Computed values

## Ti2ReSe2Te4 in P3m1
LDA results
density of states N(E) averaged over approximately EF ± 0.2 eV: 0.762 states/eV per atom
maximum site-projected spin moment: 0.000 μ_B

## tetragonal C1 Cr1 Fe2 Sn1 in P4/mmm, no. 123, -2% biaxial strain in the (001) plane
GGA-PBEsol results
density of states N(E) averaged over approximately EF ± 0.2 eV: 0.944 states/eV per atom
DOS spin polarization near EF: -23.88 %
maximum site-projected spin moment: 1.188 μ_B
mL (most magnetic element): 0.012 μ_B
E_strain: 12.71 meV/atom
⟨σ∥⟩ (tension positive): -9.689 GPa

## Hg3Sn2S2Te3 in R3m
GGA-PBEsol results
density of states N(E) averaged over approximately EF ± 0.2 eV: 0.305 states/eV per atom

## Mg2ZrCu in I4/mmm
r2SCAN-L results
density of states N(E) averaged over approximately EF ± 0.2 eV: 0.496 states/eV per atom

## cubic Al1 Ca1 Cl6 in Fm-3m, no. 225
HSE03 results
density of states N(E) averaged over approximately EF ± 0.2 eV: 1.009 states/eV per atom

## orthorhombic Cu4 Pd1 in Immm, no. 71
r2SCAN+SOC results
density of states N(E) averaged over approximately EF ± 0.2 eV: 0.302 states/eV per atom

## Ba2SrScO6 in Fm-3m, at 8 GPa
r²SCAN results
density of states N(E) averaged over approximately EF ± 0.2 eV: 1.335 states/eV per atom

## orthorhombic In1 Sr6 Zn1 in Cmmm, no. 65
r²SCAN results
density of states N(E) averaged over approximately EF ± 0.2 eV: 0.830 states/eV per atom

## InSnSb in P63mc
r²SCAN results
density of states N(E) averaged over approximately EF ± 0.2 eV: 0.381 states/eV per atom

## CuGeNS in R3m
GGA-PBEsol results
density of states N(E) averaged over approximately EF ± 0.2 eV: 0.170 states/eV per atom
mean carrier speed at the Fermi energy: 3.286 10⁵ m/s

## rhombohedral Au1 Ba4 Pd2 in R-3m, no. 166, on the lattice of Ca4Pd2Au
GGA-PBEsol results
density of states N(E) averaged over approximately EF ± 0.2 eV: 0.347 states/eV per atom

## tetragonal Au2 Ni5 Sb1 in I4/mmm, no. 139, on the lattice of Ni5Mn2Sb
GGA-PBEsol results
density of states N(E) averaged over approximately EF ± 0.2 eV: 0.717 states/eV per atom
Hill shear modulus: 94.42 GPa
VRH-averaged elastic modulus E: 258.3 GPa
single-crystal elastic constant C11: 425.9 GPa
single-crystal elastic constant C12: 324.0 GPa
single-crystal elastic constant C13: 270.3 GPa

## tetragonal Au1 Pd2 Ta1 in I4/mmm, no. 139
SCAN+rVV10 results
density of states N(E) averaged over approximately EF ± 0.2 eV: 0.543 states/eV per atom
mean carrier speed at the Fermi energy: 3.922 10⁵ m/s

## tetragonal Cu1 Np1 O1 P1 in P4/nmm, no. 129, +0.8% uniaxial strain along [001]
HSE06 results
density of states N(E) averaged over approximately EF ± 0.2 eV: 0.108 states/eV per atom
DOS spin polarization near EF: 78.77 %
maximum site-projected spin moment: 2.669 μ_B

## monoclinic Ba1 In1 Zn1 in C2/m, no. 12
GGA-PBEsol results
density of states N(E) averaged over approximately EF ± 0.2 eV: 0.776 states/eV per atom

## tetragonal C2 Ge1 Sn1 V2 in I-4m2, no. 119
GGA-PBEsol results
density of states N(E) averaged over approximately EF ± 0.2 eV: 0.735 states/eV per atom
DOS spin polarization near EF: 61.15 %
maximum site-projected spin moment: 1.157 μ_B

## tetragonal Co1 Ta2 in I4/mcm, no. 140, +3% uniaxial strain along [110]
GGA-PBEsol results
remark: doubtful: the average over energy may be far from the value at the Fermi level itself, and can even change the other way
density of states N(E) averaged over approximately EF ± 0.2 eV: 0.846 states/eV per atom

## trigonal Al2 Mn3 Pd1 Zr2 in P3m1, no. 156, -1.6% biaxial strain in the (10-10) plane
GGA-PBEsol results
density of states N(E) averaged over approximately EF ± 0.2 eV: 1.053 states/eV per atom
DOS spin polarization near EF: -26.21 %
maximum site-projected spin moment: 2.730 μ_B
E_strain: 4.119 meV/atom
⟨σ∥⟩ (tension positive): -2.589 GPa

## orthorhombic Sc1 Si2 in Cmcm, no. 63
GGA-PBEsol results
density of states N(E) averaged over approximately EF ± 0.2 eV: 0.363 states/eV per atom

## CaCuZn2Se4 in I-42m, +2.4% uniaxial strain along [110], other dimensions held
vdW-DF-C09 results
remark: doubtful: the average over energy may be far from the value at the Fermi level itself, and can even change the other way
density of states N(E) averaged over approximately EF ± 0.2 eV: 0.981 states/eV per atom

## tetragonal Ba2 Hf1 Nb1 Se6 in P4/mmm, no. 123
GGA-PBEsol results
density of states N(E) averaged over approximately EF ± 0.2 eV: 0.309 states/eV per atom

## 3R-NbS2 in R3m, no. 160
LDA results
density of states N(E) averaged over approximately EF ± 0.2 eV: 0.880 states/eV per atom
mean carrier speed at the Fermi energy: 2.558 10⁵ m/s
Hill shear modulus: 29.87 GPa
VRH-averaged elastic modulus E: 76.58 GPa
single-crystal elastic constant C11: 189.2 GPa
single-crystal elastic constant C12: 64.13 GPa

## monoclinic As1 B3 In1 P3 in Cm, no. 8, at 6 GPa
r²SCAN results
density of states N(E) averaged over approximately EF ± 0.2 eV: 0.036 states/eV per atom

## monoclinic Mg2 Pt2 Si3 in C2/m, no. 12, on the lattice of Mg2Ni2Si3
BLYP results
density of states N(E) averaged over approximately EF ± 0.2 eV: 0.246 states/eV per atom